Calculated properties

α-cristobalite SiO₂(101) surface with 4.9 single silanols/nm², etch step (*O)2HfF2 + HF(g) → (*O)HfF3 + *OH (HF breaking the Hf-O back bond; once the site has reacted with 1 HF; Hf in place of the reacting Si atom; the site also has a dative bond to *OH), 1.63 nm² cell; r2SCAN+rVV10 (remark: the saddle covers only part of the step); Hf-F distance at the transition state (a bond that the reaction forms) 2.19 Å; O-H distance at the transition state (a bond that the reaction forms) 1.28 Å; F-H distance at the transition state (a bond that the reaction breaks) 1.11 Å; Hf-O distance at the transition state (a bond that the reaction breaks) 2.11 Å; lower bound on the transition state's imaginary frequency 345 cm-1
amorphous HfO₂ with 6.7 F/nm², etch step *HfF4 + HF(g) → *HfF4-F + H (on 1 O) (HF splitting its H-F bond), at a site where one Hf atom starts bonded to O at 1.96, O at 2.03, O at 2.03, F at 2.16, F at 2.18, F at 2.25, F at 2.43 Å, 1.19 nm² cell; r2SCAN+rVV10 (remark: one patch of a glass that a learned potential made; one site of one small amorphous model; the saddle covers only a later part of the step; the surface is metastable, as it has a lower form); Hf-F distance at the transition state (a bond that the reaction forms) 2.89 Å; F-H distance at the transition state (a bond that the reaction breaks) 1.51 Å; lower bound on the transition state's imaginary frequency 80 cm-1